{"compound": "HfTiO4", "space_group": "P-421m", "method": "DFT (LDA)", "remark": "doubtful", "CBM effective mass [mₑ]": 3.71}
{"compound": "Au4AgAl", "space_group": "C2/m", "method": "DFT (LDA)", "near-Fermi-level density of states (DOS, window half-width ≈ 0.2 eV) [states/eV per atom]": 0.298}